Calculated properties

When the (11-2) surface plane of monoclinic Cu13NiO8 (Cm, No. 8) is calculated with r2SCAN meta-GGA, the surface energy σ is 0.5 J m-2. We ran r²SCAN+rVV10 on hexagonal NaGeSi2As3 (P6_3/m, No. 176) and found that its shear modulus μ is 8 GPa and its elastic modulus is 22 GPa. When tetragonal CuAlSiTe4 (I-4, No. 82) is calculated with HSE06 hybrid DFT, the calculated smallest valence-to-conduction band separation at the same k-point is 1.29 eV. When rhombohedral RbY2ZrO2N2 (R-3m, No. 166) is calculated with r²SCAN+rVV10, the ρ is 5.81 g/cm³, the atomization energy per atom is 6.35 eV atom⁻¹ and the D(EF) is 0.13 per eV per atom. We ran r²SCAN+rVV10 on the (101) surface plane of triclinic Au2SiS3 (P-1, No. 2) and found that its E_vac − E_VBM is 6.1 eV. When MgHfB3 (R-3m) is calculated with r2SCAN meta-GGA, the calculated band gap is 0.0 eV. When antifluorite lithium telluride is calculated with r2SCAN meta-GGA, the magnitude of the exchange splitting of the conduction band edge is 0.00 eV, the interband spacing to the next-higher band at the electron band edge is 2.17 eV, the smallest energy separation to the next band among states near the valence band maximum is 0.00 eV, the smallest principal effective mass of holes is 0.78 m_0, the mh* along the heaviest direction is 0.78 m_0 and the energy separation between the VBM and the opposite-spin valence band edge is 0.00 eV. We ran r²SCAN+rVV10 on monoclinic PdAlF7 (P2_1/c, No. 14) and found that its magnetic moment per atom is 0.0 μB/atom. When the (11-2) surface of LaReO4F2 (P21/c) is calculated with r²SCAN+rVV10, the surface energy σ is 0.5 J m-2. When CuMg(SO4)F (P-1) is calculated with an optimally tuned hybrid (PBE-based), the tuned short-range Fock exchange fraction α is 38.6 % and the Wannier spread Ω of the orbital used for tuning is 1.45 Å². When the (001) surface plane of orthorhombic Ni2Mn2Th5N9 (Immm, No. 71) is calculated with RPBE, the RPBE-calculated hydrogen adsorption energy ΔE_H* is 0.02 eV. We ran HSE06 hybrid DFT on monoclinic copper metavanadate (P2_1/c, No. 14) and found that its calculated band gap is 3.5 eV. When the (110) surface plane of chalcocyanite (copper sulfate) is calculated with r²SCAN+U+rVV10, the surface energy σ is 0.7 J m-2. We ran HSE06 hybrid DFT on triclinic Hf15OsO32 (P1, No. 1) and found that its calculated band gap is 2.7 eV. When monoclinic LaSc2O4 (C2/m, No. 12) is calculated with r2SCAN meta-GGA, the formation enthalpy is -3.6 eV atom⁻¹. We ran r²SCAN0 on triclinic Sr7Pt8GaOF47 (P1, No. 1) and found that its formation enthalpy is -2.6 eV atom⁻¹.